Computed values

Compound & Symmetry & Functional & Result \\
\hline
Mn3VSe8 & R-3m, No. 166 & r2SCAN+rVV10 & layer work function 5.43 eV; layer net moment 10.06 μB per formula unit; layer thickness between outermost nuclei 2.89 Å; layer strain when freed -0.4 %; layer spacing in the crystal 6.00 Å; shortest contact between layers 3.72 Å \\
InSnSe & P-3m1, No. 164 & r2SCAN+rVV10 & layer work function 4.68 eV; layer thickness between outermost nuclei 9.00 Å; layer strain when freed -0.5 %; layer spacing in the crystal 11.94 Å; shortest contact between layers 3.88 Å \\
NiCrSe4 & C2/m, No. 12 & r2SCAN+rVV10 & layer work function 5.75 eV; layer thickness between outermost nuclei 2.93 Å; layer spacing in the crystal 5.40 Å; shortest contact between layers 3.35 Å \\
ZrVS4 & C2/m, No. 12 & r2SCAN+rVV10 & layer work function 6.25 eV; layer net moment 1 μB per formula unit; layer thickness between outermost nuclei 2.94 Å; layer strain when freed 0.0 %; layer spacing in the crystal 5.79 Å \\